Computed values

Calculations on Cu on Ge's site in alpha-GeTe [R3m] with DD-RSH-CAM + a hydrogenic model with r2SCAN's band mass (remark: spin-orbit coupling matters here, and is left out; less sure for a partly filled d or f shell; this method missed its lab check) yield a transition level above valence band (0/-1) of 0.00 eV and a transition level below conduction band (0/-1) of 0.55 eV.
Calculations on the reaction HfCp(NMe2)3 → C11H22HfN3* + H* (by C-H scission; HfCp(NMe2)3 = (cyclopentadienyl)tris(dimethylamido)hafnium) at a full inhibitor layer of trimethylamine (bound by NMe3 → C3H8N* + ½ H2; 3.4 per nm²) on bare W(110) (1.48 nm² cell, gas at 10 Pa) with transition-state theory on rev-vdW-DF2//r2SCAN+rVV10 (remark: not checked against measurements; a product has no bond to the surface, and might desorb; the inhibitors move aside, over an unknown barrier; with estimated vibrations) yield a log10 of the reverse rate constant in s⁻¹ (250 °C) of 9.8.
Calculations on polar o-ZrO<sub>2</sub> with 6.25% of the cations replaced by Gd and 1.56% of the O sites left vacant as compensation (coherently strained (111) film, -1% biaxial, disorder represented by one Zr<sub>30</sub>Gd<sub>2</sub>O<sub>63</sub> quasirandom cell, single ferroelectric domain, 1-axis long, 3-axis parallel to the fluorite-referenced polarization) with r2SCAN (remark: not checked against measurements; functionals disagree widely) yield a piezoelectric constant e33 of -1.07 C/m².
Calculations on an O atom (bonded to 4 In at 2.18 to 2.31 Å) (the lower in coupling of 2 such) in amorphous In<sub>2</sub>O<sub>3</sub> (non-defective cell, melt-quench realization 4) with r2SCAN (remark: such values missed their lab check; a learned potential made the glass) yield a quadrupole coupling C_Q of ¹⁷O of -1.70 MHz and a field-gradient asymmetry η of 0.70.
Calculations on SiH<sub>2</sub>I adsorbed on the (110) facet of Mo<sub>5</sub>Si<sub>3</sub> with Si as the terminating layer with r2SCAN+rVV10//rev-vdW-DF2 (remark: the same calculation in rev-vdW-DF2 missed its lab check) yield a formation energy (against SiH4(g), HI(g) and H2(g)) of -2.40 eV.
With harmonic transition-state theory on rev-vdW-DF2, we obtain for the reaction Mo(PhEt)2* + O* → Mo(cyclo[C(CHCH3)CHCHCHCHCH])(PhEt)* + OH* on Mo(110) (PhEt: ethylbenzene) (remark: this method missed its lab check on barriers) a log10 of the forward rate constant in s⁻¹ (200 °C, per site at unit coverages) of 0.2, a log10 of the forward rate constant in s⁻¹ (300 °C, per site at unit coverages) of 2.4, a log10 of the forward rate constant in s⁻¹ (400 °C, per site at unit coverages) of 4.0 and a log10 of the backward rate constant in s⁻¹ (300 °C, per site at unit coverages) of -19.2.
Calculations on the complex formed by O-site C and O-site C in low quartz (SiO<sub>2</sub>) (charge +1, spin 1/2, about C1 symmetry, nucleus: O with 2 Si at 1.59 to 1.62 Å, 3.78 Å from the atom with the most spin) with DD-PBE0 on HSE06 geometries (remark: this charge is never the stable one) yield an isotropic ¹⁷O hyperfine coupling a of -14.8 MHz, an axial ¹⁷O hyperfine coupling b (A∥ = a + 2b) of -1.88 MHz, a quadrupole coupling eQVzz/h of ¹⁷O of -5.49 MHz and a net spin on the atom (in its Voronoi cell) of 0.011 electrons.
Calculations on C [Fd-3m, No. 227] (under hydrostatic tension) with r2SCAN yield a stiffness of the softest long-wavelength acoustic wave (at 14% mean linear strain) of 126.9 GPa.
With r2SCAN + T-matrix and Boltzmann transport, we obtain for Sn-site Sc in tetragonal rutile SnO<sub>2</sub> (defects of charge -1 at 1×10²⁰ cm⁻³, no scattering by free electrons or holes, mean over crystal directions) (remark: this method missed its lab check on dopants that give free carriers; the defect's scattering is probably a little low) a lattice thermal conductivity at 300 K (with only the defect's force-constant change) of 43.4 W/(m K).
With transition-state theory on rev-vdW-DF2//r2SCAN+rVV10, we obtain for the reaction O-H* + IiPr → O* and (IiPr·H)* (IiPr = 1,3-diisopropylimidazol-2-ylidene) on amorphous Al2O3 with 7.2 OH per nm² (2.22 nm² cell, gas at 10 Pa) (remark: this method missed its lab check on sticking probabilities; no saddle was found; one patch of a glass that a learned potential made; the path is probably at a poor site; the product can fall back, so it assumes a further step that takes 1 s; the slab has a lower form) a log10 of the net rate per site in s⁻¹, ignoring competing reactions (150 °C) of -2.1, a log10 of the net rate per site in s⁻¹, ignoring competing reactions (250 °C) of -1.6, a log10 of the net rate per site in s⁻¹, ignoring competing reactions (350 °C) of -1.5 and a log10 of the net rate per site in s⁻¹, ignoring competing reactions (450 °C) of -3.0.
Calculations on the (4 3 -1) surface of Ta [Im-3m, No. 229] (miscut from (110), without reconstruction) with PBEsol (remark: not checked against measurements) yield a work function of 4.38 eV.
With PBEsol ΔSCF on r2SCAN geometries, we obtain for a Ti atom (bonded to 5 N at 2.04 to 2.14 Å and 1 Cl at 2.42 Å; bonded to the added Cl; in the electrode's outer plane) at Cl on O's site (2.3 Å into the amorphous HfO2 from the electrode's outer plane) in a stack of TiN(001)/a-HfO<sub>2</sub>/TiN(001) MIM structure with 5.2 added oxygen atoms per nm² (remark: atoms' shifts narrowly missed their lab check; one small model of the interface; the stack has a lower, rebuilt form) a core-level Ti 2p binding-energy shift (relative to the same atom without the defect) of -0.35 eV, an initial-state part of the Ti 2p shift (relative to the same atom without the defect) of 0.13 eV and a final-state (screening) part of the Ti 2p shift (relative to the same atom without the defect) of -0.48 eV.
Calculations on a single adsorbed Ru atom on Ru(0001) surface-alloyed with Sb to 25% of the top layer with PBEsol (remark: functionals disagree on its spin; the added element's arrangement is assumed) yield a distance to the nearest Ru atom (at its lowest site) of 2.36 Å, a height above the clean surface's outermost atom (at its lowest site) of 1.32 Å, a Bader charge (at its lowest site) of -0.08 e and a magnitude of its Hirshfeld spin moment (at its lowest site) of 0.00 μB.
Calculations on the formation of the GeHCl<sub>2</sub>⁺/F⁻ ion pair in electron collisions with free GeHFCl<sub>2</sub> molecules with ωB97M-V//ωB97X-D3(BJ) (remark: not checked against measurements) yield a thermochemical threshold energy at 0 K of 10.07 eV.
With r2SCAN on r2SCAN+rVV10 geometries, we obtain for an unsupported 8-cation-layer (010) slab cleaved from ferroelectric o-HfO<sub>2</sub> (Pca21) (bulk polarization along c, pristine surfaces) (remark: not checked against measurements) a surface energy (mean of both faces) of 2.08 J/m², an energy relative to the bulk monoclinic (P21/c) phase of 488.7 meV per cation, an energy of the crystal that it was cut from relative to the bulk monoclinic (P21/c) phase of 61.7 meV per cation and a magnitude of the difference between its faces' vacuum levels of 0.00 eV.
Calculations on TiCl4 adsorbed on a full inhibitor layer of acetic acid (bound by AcOH + NH2* → C2H3O2* + NH3; 4.3 per nm²) on non-crystalline Si<sub>3</sub>N<sub>4</sub> with 4.3 surface NH<sub>2</sub> and 4.3 surface NH per square nanometer (simulation cell cross-section 1.16 nm²) with transition-state theory on rev-vdW-DF2//r2SCAN+rVV10 (remark: not checked against measurements; one patch of a glass that a learned potential made; the slab has a lower form; with estimated vibrations) yield a Arrhenius activation energy of molecular desorption (250 °C) of 0.81 eV, a log10 of the rate constant of molecular desorption in s⁻¹ (150 °C) of 7.9, a log10 of the rate constant of molecular desorption in s⁻¹ (250 °C) of 9.8 and a log10 of the rate constant of molecular desorption in s⁻¹ (350 °C) of 11.0.
With DD-PBE0, we obtain for self-trapped holes (a peroxide at charge +2) in amorphous In-Ga-Zn oxide (In:Ga:Zn = 3:1:1) (on atoms within a few Å of an O site at the top of the valence band, originally bonded to Zn at 1.93 Å, In at 2.15 Å, In at 2.22 Å, In at 2.26 Å, Fermi level at the conduction band minimum, against the perfect film) (remark: a learned potential made the glass; not checked against measurements, and a related check on crystals missed; a single hole may be bound too weakly; one site in one model; includes a lasting rearrangement of the glass) a formation energy (charge +1) of 2.37 eV.
With PBEsol on HSE06 geometries, we obtain for the complex formed by N in an interstitial position and interstitial C in 4H-SiC [P6<sub>3</sub>mc, No. 186] (4H polytype, charge 0, spin 1/2, about C1 symmetry, nucleus: Si with 4 C at 1.85 to 1.90 Å, 2.76 Å from the atom with the most spin) (remark: this charge is never the stable one; the isotropic part lacks core polarization) an isotropic ²⁹Si hyperfine coupling a of -116 MHz and an axial ²⁹Si hyperfine coupling b (A∥ = a + 2b) of -7.48 MHz.
With ωB97M-V//ωB97X-D3(BJ), we obtain for the gas-phase dissociation RhMeF⁺ → RhMe + F⁺ (remark: not checked against measurements; a ground state's spin is unsure) a dissociation energy at 0 K of 12.37 eV.
Calculations on the etch reaction HfF4(s) + PEt3(g) → HfF4(PEt3)(g) of solid HfF<sub>4</sub> [C2/c] with r2SCAN+rVV10 yield an overall reaction energy per atom removed of 1.66 eV.
With DD-RSH-CAM, we obtain for Cr in an interstitial position in 2H-WS<sub>2</sub> (remark: a lower state may be missing; a less sure level; may be too deep; less sure for a partly filled d or f shell; this method missed its lab check) a transition level above valence band (+1/0) of 1.50 eV and a transition level below conduction band (+1/0) of 0.12 eV.
Calculations on cyclo[CCCH<sub>2</sub>CHCHCHCH<sub>2</sub>CH]_ad + O_ad → cyclo[CCCH<sub>2</sub>CHCHCCH<sub>2</sub>CH]_ad + OH_ad on the (111) surface of Rh with harmonic transition-state theory on optB88-vdW//rev-vdW-DF2 (remark: the same calculation in rev-vdW-DF2 missed its lab check on barriers) yield a log10 of the forward rate constant in s⁻¹ (200 °C, per site at unit coverages) of -1.4, a log10 of the forward rate constant in s⁻¹ (300 °C, per site at unit coverages) of 1.2, a log10 of the forward rate constant in s⁻¹ (400 °C, per site at unit coverages) of 3.0 and a log10 of the backward rate constant in s⁻¹ (300 °C, per site at unit coverages) of 3.4.
With ωB97M-V//ωB97X-D3(BJ), we obtain for the gas-phase dissociative ionization e⁻ + SnCl3(O2CH) → SnCl2(O2CH) + Cl⁺ + 2 e⁻ (remark: not checked against measurements) a thermochemical threshold energy at 0 K of 16.49 eV.
With PBEsol, we obtain for a 4-atom Cu cluster on bare RuAl(110) (lowest heaped or upright form) a shortest Cu-Cu distance within the cluster of 2.36 Å, a shortest distance to a surface Ru atom of 2.45 Å, a net Bader charge on the cluster of -0.54 e, a net Hirshfeld spin moment on the cluster of 0.0 μB and an adhesion energy against the free cluster frozen in this shape (positive if bound) of 7.95 eV.
Calculations on Pca2₁ ZrO<sub>2</sub> with Gd on 3.12% and Ta on 3.12% of the cation sites (unstressed, disorder represented by a single Zr<sub>30</sub>GdTaO<sub>64</sub> quasirandom cell) with HSE06 (remark: not checked against measurements) yield a mean optical permittivity of 4.68.
Calculations on the removal of one surface atom as Cu(g) on clean Cu(110) surface after uptake of 1.4 I atoms/nm² (0.72 nm^2 surface supercell) with RPBE//r2SCAN+rVV10 (remark: not checked against measurements; an upper bound) yield a removal energy (at the easiest site found, with any ligands taken from the surface) of 3.16 eV.
With harmonic transition-state theory on r2SCAN+rVV10//rev-vdW-DF2, we obtain for the reaction CH2CHCCH* → CHCHCCH* + H* on Ni/Si-terminated NiSi(010) (axes b < a < c) (remark: the same calculation in rev-vdW-DF2 missed its lab check on barriers) a log10 of the forward rate constant in s⁻¹ (200 °C) of 4.1, a log10 of the forward rate constant in s⁻¹ (300 °C) of 5.7, a log10 of the forward rate constant in s⁻¹ (400 °C) of 6.9, a log10 of the backward rate constant in s⁻¹ (300 °C, per site at unit coverages) of 4.6 and a log10 of the reaction probability per collision from the gas (300 °C) of 0.0.
Calculations on rs-GaN with 25 cation% Mg and 12.5 cation% Nb (unstressed, disorder represented by a single Ga<sub>30</sub>Mg<sub>12</sub>Nb<sub>6</sub>N<sub>48</sub> quasirandom cell) with r2SCAN+rVV10 (remark: this method missed its lab check) yield an energy relative to the wurtzite phase of 386.8 meV per formula unit.
With LAK + Boltzmann transport with a constant relaxation time, we obtain for the tantalum nickel arsenide TaNiAs [Pnma, No. 62] (structure optimized with r2SCAN, axes chosen so that c > a > b) (remark: the same calculation in r2SCAN missed its lab check on Hall coefficients for a constant mean free path; a component's sign depends on the scattering that is assumed) an ordinary weak-field Hall coefficient at 295 K (negative if electron-like) (field along a) of 10.7 ×10⁻¹⁰ m³/C, an ordinary weak-field Hall coefficient at 295 K (negative if electron-like) (field along b) of 52.4 ×10⁻¹⁰ m³/C, an ordinary weak-field Hall coefficient at 295 K (negative if electron-like) (field along c) of -0.418 ×10⁻¹⁰ m³/C and an ordinary weak-field Hall coefficient at 295 K (negative if electron-like) (averaged over directions) of 20.9 ×10⁻¹⁰ m³/C.
With r2SCAN+rVV10 with HSE06 band edges, we obtain for Fe on Mo's site in 2H-MoS2 [P63/mmc] (remark: such peaks were too low in GaN; this method missed its lab check on levels) an emission peak if radiative (electron capture at charge 0) of 0.51 eV.
Calculations on an O atom (bonded to 3 Ga at 1.83 to 2.00 Å) in amorphous Ga-Zn-O with Ga:Zn = 1:1 (non-defective cell, melt-quench realization 2) with r2SCAN (remark: such values missed their lab check; a learned potential made the glass) yield a quadrupole coupling C_Q of ¹⁷O of -2.61 MHz and a field-gradient asymmetry η of 0.62.
Calculations on gaseous AsOF2 (name: difluorooxoarsenic) with binary-encounter-Bethe (BEB) theory on Hartree-Fock orbitals with an ωB97M-V threshold (remark: not checked against measurements; its ionization threshold is unsure) yield a peak total electron-impact ionization cross section of 5.68 Å² and an electron energy at the peak of the ionization cross section of 106 eV.